| Formula | Symmetry | Functional | Remark | Top optical phonon [cm⁻¹] |
|---|---|---|---|---|
| CdCu2SiS3Se | Cm, no. 8 | PET-OMat-S (machine-learned potential) | without LO-TO splitting | 474 |
| MnNbTaB4 | Imm2, no. 44 | DFT (PBEsol) | without LO-TO splitting | 801 |
| CuAg2SbTe4 | I-42m, no. 121 | DFT (PBEsol) | without LO-TO splitting | 179 |
| TaNiAl2 | P4/mmm | DFT (PBEsol) | without LO-TO splitting | 355 |
| AlIn8 | I4/mmm, no. 139 | DFT (PBEsol) | without LO-TO splitting | 148 |
| MnCrVTi | F-43m, no. 216 | MACE-MPA-0 (machine-learned potential) | without LO-TO splitting | 254 |
| Hf3RuCu2 | P4/mmm | DFT (PBEsol) | without LO-TO splitting | 184 |
| NiRhY4 | C2/c, no. 15 | DFT (PBEsol) | without LO-TO splitting | 187 |
| Cu3PtCo3 | R3m, no. 160 | EAM (force field) | without LO-TO splitting | 289 |
| ZnMoN2 | P63/mmc | MACE-MPA-0 (machine-learned potential) | without LO-TO splitting | 583 |
| MnFeAl4 | P4/mmm | SevenNet-l3i5 (machine-learned potential) | without LO-TO splitting | 382 |
| NiPd2 | I4/mmm, no. 139 | MEAM (force field) | without LO-TO splitting | 218 |